Calculations on Bi<sub>2</sub>S<sub>2</sub>IBr in Pmc2<sub>1</sub> with rev-vdW-DF2 yield a density ρ of 6.54 g/cm^3 and an E<sub>hull</sub> (compound itself excluded from the hull) of 1 meV atom⁻¹.
With r2SCAN, we obtain for GaIrLi<sub>2</sub> in F-43m a bulk resistivity at room temperature of 7.0 μΩ·cm.
With HSE06, we obtain for TeO<sub>2</sub> in P2<sub>1</sub>/c a magnetic moment per atom of 0.00 Bohr magnetons per atom.
Calculations on UPtO<sub>4</sub> in C2/m (temperature: 600, doping: 20) with scattering in proportion to the density of states in r2SCAN with spin-orbit coupling yield a Seebeck coefficient at 600 K and an electron concentration of 10²⁰ cm⁻³ with a scattering rate proportional to the density of states of -364 μV/K and a thermopower at p = 10²⁰ cm⁻³ and T = 600 K with a scattering rate proportional to the density of states of 238 μV/K.
With r2SCAN+rVV10, we obtain for Ac<sub>2</sub>O<sub>6</sub>C<sub>4</sub> in C2/m a volume of 14.3 A^3/atom.
With phonons alone in r2SCAN, at 300 K, we obtain for Th<sub>4</sub>GeAs<sub>3</sub> in Pm-3m a mean free path of conduction electrons at 300 K with the r2SCAN meta-GGA of 8.8 nm.
Calculations on TlKRb<sub>2</sub>F<sub>6</sub> in Fm-3m with HSE06 yield a calculated bandgap of 5.76 eV.
With r2SCAN+rVV10, we obtain for KPH<sub>2</sub>Se<sub>2</sub> in C2/c a density ρ of 2.54 g/cm^3, an E<sub>hull</sub> (compound itself excluded from the hull) of 6 meV atom⁻¹ and an atomisation energy per atom of 2.92 eV/atom.